* bare NiSi(010), in the setting Pnma, whose b is the shortest axis, I atom (bonded to Ti, and to Ni of the surface; one of 2 alike) of intact adsorbed TiI4, coverage 0.89 per nm²: RPBE ΔSCF on r2SCAN+rVV10 geometries (remark: not checked against measurements; the thin slab distorts; the surface is metastable, as it has a lower form; partly dissociated, with a bond stretched by over 18%; at best metastable, as a reacted form is lower) core-level I 3d5/2 binding-energy shift (relative to I bonded to Ti in gaseous titanium tetraiodide, after adding the adsorbate-free surface's work function) -2.34 eV
* Ge(100)(2×1) with 0.5 ML OH and 0.5 ML H paired on each dimer, with OH confined to one side of the row, I atom (in HISi; bonded to Si) of reacted SiH2I2 (split into H3IO2Si (with H2O2 from the slab, with no bond to the surface), H (on Ge) and I (on Ge)), 0.78 nm⁻² coverage: r2SCAN ΔSCF on r2SCAN+rVV10 geometries (remark: not checked against measurements; other products may be lower) I 3d5/2 binding energy minus that of I bonded to Si in gaseous SiH2I2 -1.78 eV, initial-state contribution to the iodine 3d5/2 chemical shift from iodine bonded to silicon in SiH2I2 vapour -0.63 eV, electronic relaxation part of the iodine 3d5/2 XPS shift, referenced to I attached to Si in SiH2I2 vapour -1.15 eV
* hydroxylated α-Al2O3(0001), with 15.3 bridging OH per nm², I atom (in HfI3; bonded to Hf; accepting an H bond from O; one of 3 alike) of the adsorbed product of the step O-H* + HfI4 → O-HfI3* + HI, coverage 0.73 per nm²: HSE06 ΔSCF on r2SCAN+rVV10 geometries (remark: not checked against measurements; the product may have lower forms) I 3d5/2 binding energy minus that of I bonded to Hf in gaseous HfI4 -2.97 eV
* bare h-La2O3(0001), I atom (in H2ISi; bonded to Si, and to La of the surface) of reacted SiH2I2 (split into H2ISi (on La and O) and I (on La)), 0.83 nm⁻² coverage: r2SCAN ΔSCF on r2SCAN+rVV10 geometries (remark: not checked against measurements; other products may be lower; a little less sure, as it converged slowly) I 3d5/2 binding energy minus that of I bonded to Si in gaseous SiH2I2 -1.51 eV, electronic relaxation part of the iodine 3d5/2 XPS shift, referenced to I attached to Si in SiH2I2 vapour -1.02 eV
* bare Co(0001), I atom (bonded to 3 Co of the surface) of reacted HI (split into I (on Co) and H (on Co)), coverage 1.19 per nm²: r2SCAN ΔSCF on r2SCAN+rVV10 geometries (remark: not checked against measurements; other products may be lower) I 3d5/2 BE shift (after adding the work function of the surface without adsorbates, reference: I attached to H in HI vapor) -2.96 eV, I 3d5/2 BE shift, initial-state part (adsorbate-free surface WF added, reference: I bonded to H in gas-phase HI) 0.81 eV, electronic relaxation part of the work-function-corrected iodine 3d5/2 XPS shift vs. I attached to H in HI vapour (Φ of the adsorbate-free surface added) -3.77 eV
* clean Si0.5Ge0.5(100)-p(2×2) with buckled dimers, I atom (bonded to Si) of intact adsorbed SiH2I2, 0.82 nm⁻² coverage: PBEsol ΔSCF on r2SCAN+rVV10 geometries (remark: not checked against measurements; one random arrangement of the alloy; at best metastable, as a reacted form is lower; less sure, as electrons probably drifted into a level that the hole pulls down) I 3d5/2 binding energy minus that of I bonded to Si in gaseous SiH2I2 -1.09 eV
* (101)-oriented α-cristobalite SiO2 with a single-silanol surface concentration of 4.9 × 10¹⁴ cm⁻², I atom (in H2IO3Si; bonded to Si; accepting an H bond from O) of the adsorbed product of the step O-SiH2I* + O3 → O-SiHI(OOOH)* (earlier: SiH2I2 binds at O-H and loses I as HI), 0.61 nm⁻² coverage: HSE06 ΔSCF on r2SCAN+rVV10 geometries (remark: not checked against measurements; the product may have lower forms) I 3d5/2 binding energy minus that of I bonded to Si in gaseous SiH2I2 -0.09 eV
* hydroxyl-covered anatase TiO2(001) with a terminal OH density of 4.7 × 10¹⁴ cm⁻², I atom (bonded to Ti of the surface) of reacted SiH2I2 (split into H2ISi (on O) and I (on Ti)), 0.78 nm⁻² coverage: r2SCAN ΔSCF on r2SCAN+rVV10 geometries (remark: not checked against measurements; the real surface's full reconstruction is left out; other products may be lower) I 3d5/2 binding energy minus that of I bonded to Si in gaseous SiH2I2 -2.50 eV, initial-state contribution to the iodine 3d5/2 chemical shift from iodine bonded to silicon in SiH2I2 vapour -0.80 eV, electronic relaxation part of the iodine 3d5/2 XPS shift, referenced to I attached to Si in SiH2I2 vapour -1.70 eV